Task: estimate the r2SCAN+D3(BJ) result for an atomically thin sheet of monoclinic Mo2S2SeTe (Pm, No. 6) (N = 3 layers) (remark: doubtful).
Answer: electron affinity 3.80 eV